Computed values

PBEsol energies in the five-frequency model gives Sb in Cu at 250 °C and −0.5 GPa (remark: positive pressure is hydrostatic tension) an activation energy of the solute's diffusion of 1.75 eV.